First-principles data

Calculations on a surface Al atom (bonded to 3 O and Cl; 2.1 Å below the surface's top heavy atom; one of 7 alike) of chlorinated α-Al2O3(0001), with 5.1 terminal Cl and 5.1 bridging OH per nm² with HSE06 ΔSCF on r2SCAN+rVV10 geometries (remark: its lab check passed, but had no case like this; its calibration, in a metal, may not carry over) yield a core-level Al 2p3/2 binding energy (from the vacuum level, calibrated to one measured line) of 81.18 eV.